{"compound": "W2O13P3", "space_group": "#2", "system": "(001) surface, O-terminated, with O and WO2 beneath", "method": "r²SCAN+U", "surface formation energy [J/m^2]": 0.65}